| compound | case | method | remark | COM distance from the sheet midplane [Å] | lateral offset d<sub>∥</sub> of the centre of mass relative to the defect centre [Å] | angle between the line from the molecule's O to its C and the normal that points away from the sheet [degrees] | Bader net charge Q<sub>mol</sub> on the molecule [e] | minimum C(molecule)–S(membrane) separation [Å] | minimum O(molecule)–Mo(membrane) separation [Å] |
|---|---|---|---|---|---|---|---|---|---|
| single CO on free-standing 1L 1H-MoS<sub>2</sub> (one molecule) with a one-ring hole of three Mo and three S columns | in its physisorption well | r2SCAN+rVV10 | the molecule can also react with the sheet | 3.43 | 1.18 | 81 | -0.02 | 3.39 | 3.94 |